Computed values

ωB97M-V/SMD//B3LYP-D4 predicts that the second intermediate in the aqueous cleavage of the Ge-Ge bond of Ge(GeH3)(SiH3)(OH)-GeH3 (a cluster model of SiGe) by HF2⁻ (3 further explicit waters, etchant at 1 mol/L, direct path with no adduct; at this point: with the bond broken and a new group on the center) has an intrinsic atomic orbital charge on the central Ge of 0.96 e and an intrinsic atomic orbital charge on the leaving Ge of -0.40 e.
ωB97M-V/SMD//B3LYP-D4 predicts that the fourth transition state in the aqueous cleavage of the Ge-Sn bond of Ge(OH)3-SnH3 (a cluster model of GeSn) by F⁻ (3 further explicit waters, etchant at 1 mol/L, associative path; at this point: H transfer) has an intrinsic atomic orbital charge on the central Ge of 1.76 e and an intrinsic atomic orbital charge on the leaving Sn of 0.17 e.
ωB97M-V/SMD//B3LYP-D4 predicts that the second intermediate in the aqueous cleavage of the Ge-Ge bond of GeH2F-GeH3 (a cluster model of germanium) by water (3 further explicit waters, in pure water, associative path; at this point: with the bond broken and a new group on the center) has an intrinsic atomic orbital charge on the central Ge of 1.26 e, an intrinsic atomic orbital charge on the leaving Ge of -0.31 e and a Ge-O Wiberg bond order (new bond) of 0.79.
ωB97M-V/SMD//B3LYP-D4 gives the second intermediate in the aqueous cleavage of the Ge-Ge bond of GeH(OH)2-GeH3 (a cluster model of germanium) by HF2⁻ (3 further explicit waters, etchant at 1 mol/L, associative path; at this point: with the bond broken and a new group on the center) an intrinsic atomic orbital charge on the central Ge of 1.56 e, an intrinsic atomic orbital charge on the leaving Ge of -0.37 e and a Ge-F Wiberg bond order (new bond) of 0.62.
ωB97M-V/SMD//B3LYP-D4 predicts that the second intermediate in the aqueous cleavage of the Ge-Ge bond of Ge(SiH3)2(OH)-GeH3 (a cluster model of SiGe) by HF2⁻ (3 further explicit waters, etchant at 1 mol/L, direct path with no adduct; at this point: with the bond broken and a new group on the center) has an intrinsic atomic orbital charge on the central Ge of 0.92 e and an intrinsic atomic orbital charge on the leaving Ge of -0.33 e.
ωB97M-V/SMD//B3LYP-D4 predicts that the third transition state in the aqueous cleavage of the Ge-Ge bond of GeH2(GeH3)-GeH3 (a cluster model of germanium) by HF2⁻ with NH4⁺ (3 further explicit waters, etchant at 1 mol/L, its parts already together, direct path with no adduct; at this point: H transfer) has an intrinsic atomic orbital charge on the central Ge of 0.76 e and an intrinsic atomic orbital charge on the leaving Ge of -0.22 e.
ωB97M-V/SMD//B3LYP-D4 gives the second intermediate in the aqueous cleavage of the Ge-Ge bond of Ge(GeH3)(OH)2-GeH3 (a cluster model of germanium) by NH2O⁻ (3 further explicit waters, etchant at 1 mol/L, associative path; at this point: with the bond broken and a new group on the center) an intrinsic atomic orbital charge on the central Ge of 1.34 e and an intrinsic atomic orbital charge on the leaving Ge of -0.40 e.
ωB97M-V/SMD//B3LYP-D4 predicts that the second intermediate in the aqueous cleavage of the Ge-H bond of GeH(GeH3)(OH)-H (a cluster model of germanium) by OH⁻ (3 further explicit waters, etchant at 1 mol/L, associative path; at this point: with the bond broken and a new group on the center) has an intrinsic atomic orbital charge on the central Ge of 1.03 e and an intrinsic atomic orbital charge on the leaving H of -0.56 e.